Relaxed structures from a DFT study of Al on Si's site next to interstitial Cu in SiO2 (P3221)

They can include metastable forms, forms that only their symmetry keeps from distorting, and reference structures, such as a clean host or a free molecule. Many lattices were held, and may come from another functional. Learned potentials proposed many of the starting structures, and made any amorphous part.

A supercell with the defect (1 Al, 1 Cu, 48 O and 23 Si atoms, charge +1, net moment 1 μB), relaxed in r2SCAN:
73
Lattice="0 -8.5203 -5.416 0 8.5203 -5.416 9.8384 0 -5.416" pbc="T T T"
O 8.238 0.587 -13.817
O 6.308 -1.126 -13.295
O 8.689 3.129 -13.203
Si 9.596 -4.184 -12.682
Si 7.24 0.01 -12.64
Si 9.697 4.255 -12.644
O 8.647 -3.017 -12.092
O 6.32 1.201 -12.071
O 8.733 5.406 -12.047
O 3.261 -0.668 -11.493
O 8.138 -0.563 -11.431
O 5.701 3.647 -11.422
Si 8.596 6.473 -10.886
Si 3.798 -2.04 -10.84
Si 8.657 -1.979 -10.849
Si 6.274 2.257 -10.836
O 7.76 2.5 -10.257
O 7.655 -6.028 -10.154
O 5.228 -1.785 -10.156
Cu 0.376 0.143 -10.212
O 3.008 2.604 -10.211
O 2.756 -2.537 -9.695
O 7.697 -2.515 -9.665
O 7.665 6.01 -9.682
O 5.373 1.689 -9.617
O 0.295 1.873 -9.598
Si 1.322 -2.288 -9.055
Si 8.626 -6.46 -8.963
Si 6.246 -2.287 -9.003
Si 3.889 1.995 -9.036
Si 8.703 2.019 -9.038
Si 6.198 6.258 -9.02
O 0.638 -3.605 -8.514
O 3.255 0.616 -8.445
O 8.183 0.635 -8.381
O 5.718 4.87 -8.37
O 5.737 -3.668 -8.349
O 1.322 -1.034 -8.024
O 8.7 3.137 -7.869
O 3.826 -5.394 -7.845
O 6.335 -1.167 -7.832
O 3.937 3.026 -7.789
Si 2.321 0.038 -7.266
Si 4.781 -4.272 -7.189
Si 7.229 0.028 -7.236
Si 4.809 4.232 -7.195
O 3.828 -3.118 -6.593
O 6.291 1.14 -6.556
O 1.38 1.169 -6.603
O 3.842 5.366 -6.582
O 1.283 -7.565 -6.353
O 0.775 -4.649 -6.145
O 3.195 -0.65 -6.105
O 0.787 3.668 -6.053
O 8.199 -0.587 -6.045
O 5.737 3.667 -5.998
Al 1.449 -6.013 -5.431
Si 3.749 -2.009 -5.427
Si 1.32 2.277 -5.417
Si 6.194 2.253 -5.387
O 0.291 6.791 -4.857
O 0.297 -1.774 -4.816
O 5.206 -1.755 -4.774
O 2.782 2.529 -4.793
O 2.756 -2.493 -4.249
O 5.195 1.722 -4.23
O 0.347 1.785 -4.221
Si 1.282 -2.284 -3.642
Si 3.739 2.018 -3.596
O 0.757 -3.683 -3.017
O 3.117 0.684 -2.929
O 1.335 -1.195 -2.435
Si 2.274 -0.056 -1.783

A supercell with the defect (1 Al, 1 Cu, 48 O and 23 Si atoms, charge +1, net moment 1 μB), relaxed in HSE06:
73
Lattice="0 -8.5203 -5.416 0 8.5203 -5.416 9.8384 0 -5.416" pbc="T T T"
O 8.247 0.6 -13.814
O 6.321 -1.113 -13.309
O 8.699 3.14 -13.203
Si 9.604 -4.186 -12.685
Si 7.252 0.014 -12.645
Si 9.71 4.256 -12.643
O 8.656 -3.029 -12.082
O 6.334 1.196 -12.065
O 8.75 5.399 -12.036
O 3.276 -0.682 -11.508
O 8.149 -0.574 -11.447
O 5.697 3.633 -11.426
Si 8.655 -1.984 -10.851
Si 8.593 6.463 -10.882
Si 3.793 -2.048 -10.839
Si 6.267 2.248 -10.835
Cu 0.331 0.156 -10.246
O 7.742 2.498 -10.24
O 2.997 2.608 -10.197
O 7.636 -6.019 -10.133
O 5.21 -1.792 -10.138
O 2.735 -2.533 -9.708
O 7.682 -2.511 -9.679
O 7.649 6.007 -9.692
O 5.356 1.678 -9.629
O 0.271 1.878 -9.623
Si 1.314 -2.281 -9.051
Si 8.623 -6.445 -8.96
Si 6.243 -2.285 -9
Si 3.884 1.996 -9.036
Si 8.699 2.021 -9.037
Si 6.192 6.264 -9.019
O 0.63 -3.594 -8.515
O 3.249 0.623 -8.44
O 8.188 0.642 -8.37
O 5.719 4.885 -8.357
O 5.749 -3.661 -8.334
O 1.332 -1.037 -8.019
O 3.835 -5.383 -7.859
O 8.711 3.138 -7.873
O 6.347 -1.164 -7.835
O 3.952 3.026 -7.794
Si 2.325 0.033 -7.264
Si 4.788 -4.273 -7.189
Si 7.237 0.025 -7.233
Si 4.816 4.229 -7.192
O 3.839 -3.123 -6.588
O 1.387 1.157 -6.595
O 3.848 5.35 -6.567
O 6.307 1.13 -6.541
O 1.303 -7.578 -6.339
O 0.789 -4.658 -6.163
O 3.206 -0.657 -6.115
O 0.798 3.656 -6.064
O 8.208 -0.596 -6.048
O 5.745 3.657 -6.007
Al 1.45 -6.016 -5.435
Si 3.746 -2.012 -5.429
Si 6.191 2.249 -5.384
Si 1.317 2.268 -5.419
O 0.283 -1.773 -4.803
O 5.192 -1.756 -4.762
O 2.768 2.526 -4.782
O 0.274 6.802 -4.841
O 2.743 -2.491 -4.265
O 5.181 1.721 -4.242
O 0.331 1.782 -4.237
Si 1.28 -2.276 -3.642
Si 3.736 2.023 -3.597
O 0.761 -3.671 -3.01
O 3.125 0.694 -2.919
O 1.348 -1.186 -2.443
Si 2.286 -0.056 -1.782

A supercell with the defect (1 Al, 1 Cu, 48 O and 23 Si atoms, charge +1, net moment 1 μB), relaxed in PBEsol:
73
Lattice="0 -8.5203 -5.416 0 8.5203 -5.416 9.8384 0 -5.416" pbc="T T T"
O 8.236 0.564 -13.828
O 6.289 -1.14 -13.275
O 8.674 3.115 -13.191
Si 9.593 -4.181 -12.681
Si 7.232 0.008 -12.636
Si 9.688 4.256 -12.647
O 8.633 -3.003 -12.108
O 6.307 1.217 -12.087
O 8.717 5.422 -12.071
O 3.264 -0.645 -11.477
O 8.132 -0.544 -11.408
O 5.699 3.671 -11.403
Si 8.597 6.484 -10.888
Si 3.804 -2.033 -10.842
Si 8.662 -1.974 -10.846
Si 6.279 2.267 -10.836
O 7.78 2.516 -10.272
O 7.673 -6.028 -10.175
O 5.252 -1.78 -10.179
Cu 0.388 0.144 -10.21
O 3.032 2.619 -10.227
O 2.777 -2.544 -9.677
O 7.684 6 -9.666
O 7.719 -2.532 -9.647
O 5.394 1.679 -9.602
O 0.318 1.868 -9.582
Si 1.327 -2.289 -9.054
Si 8.629 -6.474 -8.967
Si 6.25 -2.299 -9.005
Si 3.895 1.989 -9.038
Si 8.706 2.015 -9.038
Si 6.202 6.249 -9.019
O 0.636 -3.623 -8.533
O 3.252 0.596 -8.467
O 5.73 -3.693 -8.368
O 8.177 0.617 -8.399
O 5.716 4.846 -8.386
O 1.305 -1.045 -8
O 3.804 -5.41 -7.82
O 6.315 -1.181 -7.819
O 3.922 3.007 -7.768
O 8.69 3.125 -7.849
Si 2.316 0.042 -7.266
Si 4.771 -4.272 -7.187
Si 7.215 0.029 -7.239
Si 4.8 4.23 -7.193
O 3.811 -3.101 -6.612
O 1.367 1.188 -6.621
O 6.264 1.153 -6.576
O 3.822 5.38 -6.603
O 1.264 -7.552 -6.362
O 0.779 -4.624 -6.129
O 3.197 -0.623 -6.086
O 8.187 -0.566 -6.032
O 0.783 3.692 -6.037
O 5.731 3.69 -5.976
Al 1.458 -6.003 -5.428
Si 3.754 -1.999 -5.427
Si 1.323 2.287 -5.417
Si 6.192 2.258 -5.387
O 0.308 6.797 -4.873
O 0.316 -1.761 -4.83
O 5.226 -1.745 -4.789
O 2.8 2.546 -4.806
O 2.777 -2.5 -4.232
O 5.21 1.712 -4.211
O 0.364 1.775 -4.207
Si 1.286 -2.292 -3.642
Si 3.739 2.014 -3.594
O 0.755 -3.708 -3.039
O 3.102 0.665 -2.949
O 1.318 -1.215 -2.413
Si 2.263 -0.061 -1.78

A supercell with the defect (1 Al, 1 Cu, 48 O and 23 Si atoms, charge +1, net moment 1 μB), relaxed in RPBE:
73
Lattice="0 -8.5203 -5.416 0 8.5203 -5.416 9.8384 0 -5.416" pbc="T T T"
O 8.209 0.569 -13.845
O 6.27 -1.149 -13.26
O 8.658 3.114 -13.182
Si 9.587 -4.185 -12.673
Si 7.216 0.013 -12.635
Si 9.684 4.256 -12.648
O 8.62 -2.995 -12.12
O 6.28 1.216 -12.077
O 8.696 5.42 -12.081
O 3.256 -0.624 -11.461
O 8.14 -0.525 -11.409
O 5.705 3.687 -11.396
Si 8.668 -1.964 -10.851
Si 8.593 6.471 -10.881
Si 3.802 -2.025 -10.843
Si 6.276 2.273 -10.823
O 7.785 2.521 -10.262
O 7.698 -5.999 -10.203
O 5.266 -1.771 -10.2
Cu 0.408 0.144 -10.222
O 3.044 2.636 -10.227
O 2.796 -2.555 -9.66
O 7.733 -2.53 -9.64
O 5.397 1.677 -9.581
O 0.332 1.883 -9.568
O 7.694 5.977 -9.646
Si 8.628 -6.465 -8.973
Si 1.333 -2.316 -9.045
Si 6.251 -2.302 -9.011
Si 3.887 1.985 -9.029
Si 8.711 2.003 -9.025
Si 6.2 6.243 -9.016
O 0.643 -3.662 -8.54
O 3.234 0.58 -8.479
O 5.73 -3.708 -8.386
O 8.185 0.588 -8.402
O 5.694 4.831 -8.406
O 1.296 -1.082 -7.97
O 3.791 -5.418 -7.811
O 6.289 -1.185 -7.814
O 8.682 3.102 -7.817
O 3.891 2.997 -7.746
Si 2.305 0.033 -7.259
Si 4.769 -4.271 -7.19
Si 7.205 0.022 -7.238
Si 4.778 4.233 -7.196
O 3.804 -3.089 -6.627
O 1.344 1.181 -6.623
O 6.257 1.164 -6.589
O 3.796 5.392 -6.617
O 1.271 -7.51 -6.41
O 0.782 -4.588 -6.107
O 3.208 -0.599 -6.07
O 8.17 -0.572 -6.015
O 0.786 3.701 -6.031
O 5.728 3.713 -5.977
Al 1.466 -5.98 -5.432
Si 3.763 -1.991 -5.428
Si 1.325 2.287 -5.415
Si 6.204 2.275 -5.396
O 0.32 6.768 -4.88
O 0.332 -1.747 -4.844
O 5.246 -1.731 -4.803
O 2.815 2.547 -4.817
O 2.794 -2.507 -4.225
O 5.24 1.72 -4.203
O 0.378 1.769 -4.189
Si 1.293 -2.291 -3.646
Si 3.755 2.01 -3.6
O 0.758 -3.714 -3.044
O 3.139 0.634 -2.976
O 1.313 -1.209 -2.413
Si 2.273 -0.05 -1.796
